Calculated properties

crystal	symmetry	system	theory	result
TiAl4	C2/m	-	PBEsol	density of states within about 0.4 eV of the Fermi level 0.602 states/eV per atom
(110) V2RuFe surface	P4/mmm	8.3 Å film	SevenNet-l3i5 (machine-learned potential)	surface energy 2.14 J/m2